Relaxed structures from a DFT study of BH2 adsorbed on Ru(0001) precovered with 23.6 B per nm²

They can include metastable forms and reference structures, such as a clean host or a free molecule. Learned potentials proposed many of the starting structures, and made any amorphous part.

A slab (B25H2Ru64), relaxed in rev-vdW-DF2 with the first 32 atoms held:
91
Lattice="10.8425 0 0 -5.4212 9.3898 0 0 0 25" pbc="T T F"
Ru 0 1.565 6
Ru 2.711 1.565 6
Ru 5.421 1.565 6
Ru 8.132 1.565 6
Ru -1.355 3.912 6
Ru 1.355 3.912 6
Ru 4.066 3.912 6
Ru 6.777 3.912 6
Ru -2.711 6.26 6
Ru 0 6.26 6
Ru 2.711 6.26 6
Ru 5.421 6.26 6
Ru -4.066 8.607 6
Ru -1.355 8.607 6
Ru 1.355 8.607 6
Ru 4.066 8.607 6
Ru 1.355 0.783 8.138
Ru 4.066 0.783 8.138
Ru 6.777 0.783 8.138
Ru 9.487 0.783 8.138
Ru 0 3.13 8.138
Ru 2.711 3.13 8.138
Ru 5.421 3.13 8.138
Ru 8.132 3.13 8.138
Ru -1.355 5.477 8.138
Ru 1.355 5.477 8.138
Ru 4.066 5.477 8.138
Ru 6.777 5.477 8.138
Ru -2.711 7.825 8.138
Ru 0 7.825 8.138
Ru 2.711 7.825 8.138
Ru 5.421 7.825 8.138
Ru 0.02 1.579 10.244
Ru 2.698 1.567 10.25
Ru 5.39 1.599 10.246
Ru 8.128 1.581 10.211
Ru -1.363 3.877 10.247
Ru 6.811 3.897 10.238
Ru -0.005 6.287 10.222
Ru 2.699 6.287 10.207
Ru 5.455 6.266 10.231
Ru 1.385 3.913 10.29
Ru 4.044 3.91 10.266
Ru -2.728 6.257 10.258
Ru -4.039 8.602 10.296
Ru -1.351 8.594 10.262
Ru 1.388 8.579 10.28
Ru 4.053 8.595 10.28
Ru 6.741 0.749 12.308
Ru 9.555 0.746 12.349
Ru -1.357 5.513 12.345
Ru 1.327 5.507 12.341
Ru 4.088 5.503 12.313
Ru 1.302 0.775 12.422
Ru 4.104 0.789 12.417
Ru 0.024 3.149 12.372
Ru 5.355 3.127 12.396
Ru -0.018 7.83 12.434
Ru 5.492 7.778 12.444
Ru 6.732 5.481 12.511
Ru 8.106 3.039 12.588
Ru -2.737 7.837 12.61
Ru 2.677 3.275 12.695
Ru 2.727 7.906 12.698
B 8.124 1.344 13.739
B 2.71 6.143 13.786
B 2.596 1.565 13.859
B -1.241 3.852 13.878
B 6.521 3.874 14.002
B 4.144 2.337 14.051
B -1.277 6.933 14.08
B 5.027 9.046 14.059
B 0.202 9.357 14.055
B 8.05 4.517 14.155
B 3.558 4.641 14.239
B -2.922 6.28 14.207
B -1.301 8.595 14.164
B 0.21 4.553 14.29
B 1.835 4.726 14.31
B 5.205 5.259 14.324
B -4.254 8.247 14.33
B 1.808 9.318 14.285
B 6.163 6.593 14.385
B 3.47 9.337 14.362
B -3.002 9.353 14.366
B -1.408 5.374 14.646
B 5.02 3.603 14.745
B 3.917 0.779 14.827
B 4.629 2.147 15.778
H 5.74 1.81 16.105
H 3.799 2.472 16.592

A slab (B25H2Ru64), relaxed in rev-vdW-DF2 with the first 32 atoms held:
91
Lattice="10.8425 0 0 -5.4212 9.3898 0 0 0 25" pbc="T T F"
Ru 0 1.565 6
Ru 2.711 1.565 6
Ru 5.421 1.565 6
Ru 8.132 1.565 6
Ru -1.355 3.912 6
Ru 1.355 3.912 6
Ru 4.066 3.912 6
Ru 6.777 3.912 6
Ru -2.711 6.26 6
Ru 0 6.26 6
Ru 2.711 6.26 6
Ru 5.421 6.26 6
Ru -4.066 8.607 6
Ru -1.355 8.607 6
Ru 1.355 8.607 6
Ru 4.066 8.607 6
Ru 1.355 0.783 8.138
Ru 4.066 0.783 8.138
Ru 6.777 0.783 8.138
Ru 9.487 0.783 8.138
Ru 0 3.13 8.138
Ru 2.711 3.13 8.138
Ru 5.421 3.13 8.138
Ru 8.132 3.13 8.138
Ru -1.355 5.477 8.138
Ru 1.355 5.477 8.138
Ru 4.066 5.477 8.138
Ru 6.777 5.477 8.138
Ru -2.711 7.825 8.138
Ru 0 7.825 8.138
Ru 2.711 7.825 8.138
Ru 5.421 7.825 8.138
Ru 5.387 1.595 10.225
Ru 8.118 1.583 10.201
Ru -1.355 3.878 10.244
Ru 6.811 3.899 10.242
Ru -2.717 6.249 10.247
Ru -0.003 6.284 10.24
Ru 2.7 6.288 10.209
Ru 5.453 6.275 10.227
Ru 0.033 1.575 10.254
Ru 2.692 1.576 10.251
Ru 1.395 3.908 10.285
Ru 4.047 3.906 10.268
Ru -4.05 8.61 10.314
Ru -1.356 8.589 10.282
Ru 1.381 8.581 10.276
Ru 4.055 8.583 10.275
Ru 9.517 0.748 12.314
Ru 6.726 0.767 12.279
Ru 1.35 5.5 12.337
Ru 4.095 5.508 12.307
Ru 4.069 0.808 12.368
Ru 0.062 3.132 12.368
Ru 5.389 3.13 12.368
Ru -1.35 5.485 12.351
Ru 1.299 0.78 12.524
Ru 6.749 5.481 12.47
Ru -2.71 7.791 12.48
Ru 5.509 7.781 12.461
Ru 0.019 7.851 12.496
Ru 8.122 3.039 12.582
Ru 2.718 3.267 12.728
Ru 2.703 7.907 12.656
B 8.101 1.332 13.725
B 2.728 6.169 13.777
B -1.197 3.809 13.872
B 5.057 9.267 13.94
B 2.679 1.594 13.961
B 6.566 3.918 13.991
B -1.232 6.897 14.052
B -1.346 8.559 14.082
B 5.548 0.07 14.2
B 4.179 2.391 14.22
B 8.111 4.465 14.198
B 5.301 5.396 14.247
B 1.751 9.319 14.237
B 0.246 4.55 14.284
B 1.87 4.737 14.306
B 3.597 4.7 14.271
B -2.835 6.207 14.26
B 6.346 6.723 14.344
B -2.942 9.322 14.323
B 3.43 9.299 14.355
B -4.405 8.494 14.494
B 5.038 3.736 14.614
B 3.992 0.737 14.682
B -1.346 5.333 14.65
B 4.844 9.071 15.589
H -0.396 0.69 16.229
H 4.621 8.035 16.156

A slab (B25H2Ru64), relaxed in rev-vdW-DF2 with the first 32 atoms held:
91
Lattice="10.8425 0 0 -5.4212 9.3898 0 0 0 25" pbc="T T F"
Ru 0 1.565 6
Ru 2.711 1.565 6
Ru 5.421 1.565 6
Ru 8.132 1.565 6
Ru -1.355 3.912 6
Ru 1.355 3.912 6
Ru 4.066 3.912 6
Ru 6.777 3.912 6
Ru -2.711 6.26 6
Ru 0 6.26 6
Ru 2.711 6.26 6
Ru 5.421 6.26 6
Ru -4.066 8.607 6
Ru -1.355 8.607 6
Ru 1.355 8.607 6
Ru 4.066 8.607 6
Ru 1.355 0.783 8.138
Ru 4.066 0.783 8.138
Ru 6.777 0.783 8.138
Ru 9.487 0.783 8.138
Ru 0 3.13 8.138
Ru 2.711 3.13 8.138
Ru 5.421 3.13 8.138
Ru 8.132 3.13 8.138
Ru -1.355 5.477 8.138
Ru 1.355 5.477 8.138
Ru 4.066 5.477 8.138
Ru 6.777 5.477 8.138
Ru -2.711 7.825 8.138
Ru 0 7.825 8.138
Ru 2.711 7.825 8.138
Ru 5.421 7.825 8.138
Ru 0.026 1.54 10.211
Ru 5.389 1.603 10.232
Ru 8.123 1.585 10.2
Ru -1.378 3.898 10.222
Ru 6.813 3.9 10.25
Ru 2.703 6.276 10.216
Ru 5.449 6.265 10.236
Ru 2.688 1.582 10.262
Ru 1.39 3.922 10.257
Ru 4.043 3.906 10.272
Ru -2.713 6.26 10.251
Ru 0.006 6.285 10.266
Ru -4.048 8.615 10.309
Ru -1.357 8.589 10.289
Ru 1.381 8.586 10.277
Ru 4.057 8.584 10.272
Ru 9.546 0.74 12.307
Ru 6.738 0.783 12.28
Ru 0.027 3.082 12.262
Ru 4.096 5.493 12.336
Ru 4.071 0.816 12.379
Ru 5.379 3.136 12.398
Ru -1.323 5.504 12.401
Ru 1.325 5.505 12.377
Ru 5.483 7.76 12.432
Ru 6.764 5.454 12.478
Ru -2.721 7.789 12.535
Ru 0.03 7.868 12.499
Ru 1.279 0.759 12.576
Ru 8.169 3.059 12.589
Ru 2.721 7.927 12.616
Ru 2.675 3.245 12.77
B 8.124 1.361 13.714
B 2.748 6.222 13.758
B -0.96 3.933 13.872
B 0.869 3.894 13.932
B 2.721 1.599 13.988
B 6.633 3.912 14.006
B -1.245 6.926 14.031
B 5.059 9.22 14.027
B -1.292 8.576 14.1
B 5.597 0.086 14.19
B 4.19 2.442 14.245
B 8.232 4.445 14.201
B 1.799 9.336 14.243
B 3.625 4.706 14.299
B 5.335 5.407 14.25
B -2.821 6.179 14.312
B -4.282 8.454 14.258
B -2.871 9.346 14.317
B 3.463 9.333 14.309
B 6.381 6.715 14.366
B 5.098 3.753 14.642
B 1.837 5.081 14.605
B 4.048 0.763 14.689
B -1.304 5.398 14.756
B 0.226 4.703 15.4
H 1.127 5.701 15.597
H 0.186 4.065 16.416

A slab (B25H2Ru64), relaxed in rev-vdW-DF2 with the first 32 atoms held:
91
Lattice="10.8425 0 0 -5.4212 9.3898 0 0 0 25" pbc="T T F"
Ru 0 1.565 6
Ru 2.711 1.565 6
Ru 5.421 1.565 6
Ru 8.132 1.565 6
Ru -1.355 3.912 6
Ru 1.355 3.912 6
Ru 4.066 3.912 6
Ru 6.777 3.912 6
Ru -2.711 6.26 6
Ru 0 6.26 6
Ru 2.711 6.26 6
Ru 5.421 6.26 6
Ru -4.066 8.607 6
Ru -1.355 8.607 6
Ru 1.355 8.607 6
Ru 4.066 8.607 6
Ru 1.355 0.783 8.138
Ru 4.066 0.783 8.138
Ru 6.777 0.783 8.138
Ru 9.487 0.783 8.138
Ru 0 3.13 8.138
Ru 2.711 3.13 8.138
Ru 5.421 3.13 8.138
Ru 8.132 3.13 8.138
Ru -1.355 5.477 8.138
Ru 1.355 5.477 8.138
Ru 4.066 5.477 8.138
Ru 6.777 5.477 8.138
Ru -2.711 7.825 8.138
Ru 0 7.825 8.138
Ru 2.711 7.825 8.138
Ru 5.421 7.825 8.138
Ru 2.696 1.577 10.235
Ru 5.399 1.594 10.229
Ru 8.119 1.593 10.209
Ru -1.359 3.882 10.249
Ru 6.814 3.901 10.245
Ru -0.003 6.277 10.242
Ru 2.703 6.284 10.216
Ru 5.45 6.271 10.235
Ru 0.03 1.579 10.252
Ru 1.393 3.904 10.279
Ru 4.048 3.908 10.27
Ru -2.717 6.254 10.257
Ru -4.053 8.611 10.305
Ru -1.36 8.594 10.275
Ru 1.375 8.595 10.269
Ru 4.059 8.591 10.257
Ru 9.54 0.734 12.311
Ru 6.742 0.771 12.303
Ru 1.372 5.502 12.339
Ru 4.074 5.518 12.324
Ru 4.069 0.803 12.365
Ru 0.056 3.137 12.371
Ru 5.398 3.123 12.375
Ru -1.35 5.491 12.359
Ru 5.468 7.775 12.448
Ru 6.743 5.465 12.491
Ru -2.722 7.8 12.539
Ru -0.003 7.843 12.46
Ru 2.691 7.855 12.529
Ru 1.298 0.792 12.558
Ru 8.133 2.999 12.632
Ru 2.72 3.253 12.707
B 8.157 1.278 13.779
B 10.631 0.027 13.939
B -1.201 3.815 13.881
B 2.729 6.214 13.919
B 2.704 1.603 13.958
B 6.572 3.89 14.013
B 5.552 0.135 14.068
B -1.226 6.9 14.072
B -1.286 8.553 14.121
B 4.182 2.42 14.219
B 8.102 4.479 14.191
B 5.268 5.409 14.245
B -2.848 6.218 14.245
B 1.792 9.282 14.232
B 0.241 4.554 14.28
B 1.869 4.703 14.281
B 3.589 4.662 14.258
B -4.283 8.44 14.288
B -2.875 9.334 14.312
B 6.319 6.713 14.358
B 3.554 9.206 14.377
B 5.051 3.746 14.634
B 4.026 0.756 14.672
B -1.353 5.339 14.657
B 2.554 7.786 14.802
H 3.716 8.222 15.307
H 1.931 7.514 15.797
